Calculated properties

| formula | system | theory | remark | Cu 2p3/2 core-level binding energy (CLBE, Fermi-level reference, aligned to one measured peak) [eV] | E_B(Cu 2p3/2) − E_B(substrate Cu 2p3/2) [eV] |
|---|---|---|---|---|---|
| adsorbate-free Cu(111) | surface Cu atom (bonded to 9 Cu, and to F of the adsorbate; level with the adsorbate-free surface's top heavy atom; one of 6 alike) beside reacted XeF2 (split into Xe (with no bond to the surface) and 2 × F (on Cu)), coverage 1.14 × 10¹⁴ cm⁻² | PBEsol ΔSCF on r²SCAN+rVV10 geometries | its lab check passed, but had no case like this; other products may be lower | 932.37 | -0.44 |